formula & space group & case & method & silver Bader net charge at a total defect charge of +1 [e] \\
\hline
α-As2Te3 & #12 & Ag at an interstitial site (Ag(i)) & r²SCAN+rVV10 & 0.20 \\